First-principles data

With r²SCAN+rVV10, we obtain for a La_{Cd} center in zinc blende cadmium telluride in F-43m, #216 a Bader charge of the La atom in charge state +1 of 1.73 e.